DFT results

r2SCAN+U predicts that F₉K₃MgV₂ (P-3m1, #164) has a net magnetic moment of 0.00 μB per atom. DFT-r2SCAN predicts that Al₂AuSc (Cmcm, #63) has a reflectance (450 nm) of 53 %, a reflectance (550 nm) of 54 %, a reflectance (633 nm) of 53 % and a reflectance (650 nm) of 54 %. DFT-r2SCAN predicts that KCaBe2(BO3)2F (P-31c) has a gap slope with pressure of 39.9 meV/GPa, a calculated gap slope with log volume of -4.16 eV, a calculated least direct gap slope with log volume of -3.47 eV and a hydrostatic bulk modulus of 104 GPa. DFT-HSE06 predicts that CaFeO₁₄P₄V (P1, #1) has a sizes of the largest moments within atomic spheres (Fe) of 4.09 μB and a sizes of the largest moments within atomic spheres (V) of 1.54 μB. DFT-r2SCAN predicts that As₂Fe₃Ti₂ (R3m, #160) has an elastic constant (C11) of 368 GPa, an elastic constant (C12) of 129 GPa, an elastic constant (C13) of 129 GPa, an elastic constant (C33) of 347 GPa, an elastic constant (C44) of 110 GPa and an elastic constant (C14) of 6.0 GPa. r2SCAN+U predicts that CaCrLaO₆W (Pc, #7) has a mean electron effective mass of 5.30 electron masses. r2SCAN+rVV10 gives Cs2NaSbS4 (Fddd) an energy above hull of 80 meV/atom, a cohesive energy of 3.22 eV/atom, a density of 3.27 g/cm³ and a formation energy with spin-orbit coupling of -0.989 eV/atom. DFT-r2SCAN predicts that AsLaPRh₂ (P4/nmm, #129) has a volume of 17.8 Å³ per atom.